Computed values

formula  space group  system  theory  remark  result
monoclinic zirconium dioxide  P2_1/c  silicon at the zirconium position, charge -1, C1 symmetry, local vibrational mode: the 2nd highest of 2, mainly a stretch of O-Si  PBEsol at r2SCAN's lattice  its lab check passed, but had no case like this; may lie within the host's longitudinal optical band  harmonic wavenumber 796 cm⁻¹
zincblende boron nitride  -  interstitial chromium, BTE-RTA at 300 K, neutral defect density of 1e20 cm^-3  PBEsol (partly with r2SCAN force constants) + T-matrix and Boltzmann transport  the same calculation in r2SCAN missed its lab check; may not be converged in the phonon mesh; from a small supercell, whose images affect the defect strongly; rough, as a distortion around the defect is nearly unstable  ν at 50% cumulative κ_L 12 THz; phonon MFP at 50% thermal conductivity accumulation 39 nm
MoCp2Cl2 adsorbed on Mo(110) precovered with 9.1 O per nm²  -  surface cell area 1.75 nm²  RPBE//rev-vdW-DF2  the same calculation in rev-vdW-DF2 missed its lab check on clean surfaces; an adsorbed state may be short-lived; it may split as it lands; it binds differently on the clean surface  change in E_ads with respect to the pristine surface (positive = less strongly bound) 0.43 eV
O_i defect in amorphous In-Ga-Zn oxide, cation ratio In:Ga:Zn = 2:1:1  -  site-averaged  HSE06 (relaxed in HSE06) + transition-state theory with r2SCAN prefactors  a learned potential made the glass; not checked against measurements; it may sooner change its charge at most sites; a lower hop is often missed  log₁₀(k/s⁻¹) for the lowest-barrier hop of the excess oxide ion, q = -2, 100 °C 0.8; log₁₀(k/s⁻¹) for the lowest-barrier hop of the excess oxide ion, q = -2, 250 °C 4.4
Na solute at the CSL-matched Cu(111)‖Ru(0001) interface  -  areal solute density 1/0.72 nm⁻², commensurate 13:12 surface cells, θ = 16.1°, ε(Ru) = -2.7%, -2.7%  RPBE  the same calculation in r2SCAN missed its lab check; an idealized interface, with no sites tried inside the Ru; the conductor would break within itself first  effect of solute on work of separation, per solute atom, Rice-Wang (positive = cohesion-enhancing, negative = embrittling), Ru-side fracture surface carrying the solute -2.19 eV
nitrogen replacing a dangling-bond silicon atom back-bonded to three silicon atoms close to the Si(001)–SiO2 interface  -  z = 0.8 Å into Si, with z = 0 at interface 2  r2SCAN  one site in one model; one charge is only metastable; the same calculation in HSE06 missed its lab check  thermodynamic transition level ε(0/-1) relative to the Si valence band maximum 0.86 eV; thermodynamic transition level ε(-1/-2) relative to the Si valence band maximum 1.23 eV
amorphous In-Ga oxide (In:Ga = 2:1)  -  O atom (bonded to 2 In and 1 Ga; 2.94 Å from the defect) at an O vacancy holding one H (charge -1; as H on metal; the missing O was bonded to 4 In; nearest metals In at 2.0 Å, In at 2.2 Å, In at 2.4 Å, In at 2.6 Å and Ga at 3.4 Å)  r2SCAN  such values missed their lab check; a learned potential made the glass; it may ionize in a larger cell; metals trap two of the electrons, and in HSE06 such forms are almost never as stable as charge +1; includes a lasting rearrangement of the glass  ¹⁷O quadrupolar coupling constant C_Q 4.20 MHz; EFG tensor asymmetry 0.46
4H-silicon carbide  -  complex formed by vanadium at the silicon position and a carbon vacancy, 4H polytype, charge 0, spin 1/2, on the hexagonal site of C and the hexagonal site of Si, about Cs symmetry, nucleus: V with 3 C at 2.05 Å, part of the defect and with the most spin  DD-PBE0 on HSE06 geometries  transition-metal guests' couplings missed their lab check; the orbital term is left out, and may be large  isotropic ⁵¹V hyperfine coupling constant -66.4 MHz; ⁵¹V anisotropic hyperfine coupling constant b (A_∥ = A_iso + 2b) -43.3 MHz
amorphous In-Ga-Zn-O (In:Ga:Zn = 3:2:1)  -  O atom (bonded to 2 In and 1 Ga; 3.06 Å from the defect) at interstitial H (charge -1; as H on metal; nearest metals In at 1.8 Å, Ga at 2.4 Å, Ga at 2.9 Å, In at 2.9 Å and Zn at 3.0 Å)  r2SCAN  not checked against measurements; a learned potential made the glass; usually not the lowest form at this charge; without the cell's charged background, about 0.2 eV higher per unit of positive charge; with the core hole its sign may differ  O 1s binding energy shift in the initial-state approximation, relative to the O mean in the pristine film 0.32 eV; initial-state oxygen 1s core-electron binding energy minus that of the same atom without the defect -0.03 eV
tetragonal zirconium trialuminide  I4/mmm  suspended 0.81 nm diameter [100]-oriented nanowire, D0₂₃-type, 12 atoms per period along the axis, Al9Zr3  RPBE on rescaled r2SCAN geometries  not checked against measurements  E − E_bulk per atom at 0 K 0.938 eV per atom; surface excess energy based on nominal area at 0 K 1.73 J/m^2
cubic silicon  Fd-3m  perfect 60° dislocation with an interstitial Hf at its core,, Burgers vector 1/2⟨110⟩, line along ⟨110⟩, glide plane (111), core structure: glide set, with a 5/7 ring and its core atoms paired along the line, one defect per 15.4 Å of line  r2SCAN  -  Hf nearest-neighbour distance at the dislocation core (q = +1) 2.60 Å; Loewdin partial charge of the hafnium atom at the dislocation core, for overall defect charge +1 0.51 e; Hirshfeld magnetic moment of Hf at the dislocation core in charge state +1 0.23 μ_B; distance r from the core center, most stable site, charge state +1 2.2 Å; excess Voronoi cell volume in the defect-free core at its preferred segregation site (charge state +1) 6.7 %
adsorbate-free Si0.5Ge0.5(001)-(2×1) with its in-plane lattice constrained to that of Si (−2.0%)  -  reaction Si2H6(g) → Si2H5* + H* (dissociative adsorption; Si2H5 goes to the Ge atom and H to the Si atom) at the two atoms of one dimer (bare Si and bare Ge), 2.36 nm² surface cell  r2SCAN+rVV10  not checked against measurements; one random arrangement of the alloy  adsorption energy before reaction, E(adsorbed) − E(separated) -0.61 eV; energy change on going from the separated reactants to the product -2.16 eV
a shorted capacitor of polar (Pca21) ZrO2 (001) between Mo(110) electrodes  -  8 cation planes thick, bcc Mo strained to fit the film, abrupt single-domain model, polarization counted from cubic fluorite, with 1/2 O added for each outermost cation at its top interface, at the top electrode  TASK on r2SCAN+rVV10 geometries  the same calculation in r2SCAN+rVV10 missed its lab check; includes any change in the interface's bonding  change in electron barrier height on polarisation reversal (pointing away from the electrode minus towards it) -0.11 eV
initially bare GaN(10-10), after replacing 2 N by 3 O at 2.0 places per nm²  -  0.99 nm² surface cell  r2SCAN+rVV10  from a provisional projection  initial-state average ICOHP of the back bonds to N left unbroken, for surface Ga that gains 2 added O neighbours -5.74 eV; bond-averaged ICOHP for intact back bonds from surface Ga with 2 added O to neighboring N, after modification -5.34 eV
SiCl2* → SiCl* + Cl* elementary reaction on Si-terminated Mo3Si ((110) facet) with an Cl precoverage of 4.4 per nm²  -  surface cell area 1.35 nm²  RPBE//rev-vdW-DF2  not checked against measurements  surface reaction energy ΔE, each adsorbate in its own cell -0.07 eV
oxygen vacancy near the interface of germanium (001) with Al2O3  -  0.4 Å into the amorphous Al2O3 from interface 1, the upper (001) face of Ge against Al2O3, at a site bonded to 1 Al + 2 Ge, Fermi level at the VBM of Ge, against O2 molecules  HSE06  one site in one model; includes a wider rearrangement of the stack; the carrier is trapped on other atoms nearby; its rebonding leaves an atom further out short of a bond; not checked against measurements  formation energy, charge state -1 4.23 eV; formation energy, charge state -2 4.82 eV
amorphous InZnO_x (In/Zn = 1/1)  -  O atom (of a hydroxyl; neighbours Zn at 2.03 Å (which has 5 O), In at 2.27 Å (6 O), In at 2.36 Å (5 O); H at 0.984 Å; 0.98 Å from the defect) at interstitial H (charge +1; as a hydroxyl; nearest metals Zn at 2.5 Å, Zn at 2.6 Å, Zn at 2.6 Å, In at 2.6 Å and In at 2.8 Å)  LAK on r2SCAN geometries  such values missed their lab check; a learned potential made the glass  ¹⁷O quadrupolar coupling constant C_Q -5.35 MHz; EFG tensor asymmetry 0.34
the reaction CH2CCHC* → CHCCHC* + H* on Al/Cu-terminated θ-CuAl2(101)  -  -  RPBE//rev-vdW-DF2  not checked against measurements  surface reaction energy ΔE, each adsorbate in its own cell 0.78 eV
supported Mn_2 cluster on a single layer of MoSe2  -  most stable configuration found, no reaction with the surface  HSE06+D3(BJ)//r2SCAN+rVV10  the same calculation in r2SCAN+rVV10 missed its lab check; rests on an intact structure that is metastable against reacting with the surface  average adatom–adatom binding energy per atom of the cluster, isolated-adatom reference (positive = attractive) 0.25 eV; E_detach (one atom to an isolated adatom) 0.49 eV; mean adsorption energy per atom relative to free atoms (positive = exothermic) 1.04 eV
initially bare tetragonal SrTiO3(001), SrO-ended, after replacing 5.0 O per nm² by S  -  reaction O(surface) + H2S(g) → S(surface) + H2O(g), 1.21 nm² surface cell  RPA@PBEsol//r2SCAN+rVV10  not checked against measurements  mean reaction energy between zero coverage and this coverage -0.76 eV
an O vacancy with added H near the interface of amorphous Al2O3 on monolayer MoS2  -  1.5 Å into the amorphous Al2O3 from interface 1  HSE06+D3(BJ)  one site in one model; includes a wider rearrangement of the stack; a lower structure may be missing; not checked against measurements  binding energy (positive if bound) relative to interstitial H 6.5 Å into the amorphous Al2O3 (Fermi level at the CBM of monolayer MoS2) 0.47 eV
H at an interstitial site in amorphous In-W oxide (In:W = 14:1 at. ratio)  -  -  DD-PBE0  a learned potential made the glass; not checked against measurements; single trapped electrons weren't searched, and may be lower in hybrids  standard deviation over sites of the (+1/-1) transition level (only hydride configurations counted for charge -1) 0.17 eV
amorphous GaZnO_x (Ga/Zn = 1/2)  -  Zn atom (neighbours O at 1.87, 1.98, 1.99 and 2.22 Å; nearest metal Zn at 2.72 Å; 3.55 Å from the defect) at interstitial H (charge +1; as a hydroxyl; nearest metals Zn at 2.4 Å, Zn at 2.5 Å, Zn at 2.6 Å, Zn at 3.2 Å and Zn at 3.2 Å)  LAK ΔSCF on r2SCAN geometries  not checked against measurements; a learned potential made the glass; without the cell's charged background, about 0.2 eV higher per unit of positive charge  Zn 2p core-level binding energy shift relative to the Zn average in the defect-free film 0.61 eV
amorphous In-Ga-Zn-O (In:Ga:Zn = 1:1:2)  -  Ga atom (bonded to 4 O at 1.83 to 1.86 Å), defect-free quenched configuration #8  r2SCAN with semicore states  such values missed their lab check; a learned potential made the glass  nuclear quadrupole coupling constant C_Q of ⁷¹Ga 22.1 MHz